We ran r²SCAN+rVV10 on an isolated Au atom on suspended defect-free graphene, strained 2% biaxially in tension (at the site where it adsorbs) (remark: this method missed its lab check) and found that its distance from the sheet's mid-plane is 2.38 Å.
When one neon atom on free-standing single-layer hexagonal BN containing a single boron vacancy (transition-state structure for through-plane transport) is calculated with r²SCAN+rVV10, the distance from the sheet's mid-plane is 0.07 Å, the lateral distance from the defect's centre is 0.14 Å, the Bader charge of Ne is -0.02 e, the shortest distance from the guest Ne to the sheet's N is 2.06 Å, the shortest distance from the guest Ne to the sheet's B is 2.50 Å and the widening of the opening (mean in-plane move of the nearest atoms away from the guest) is 0.13 Å.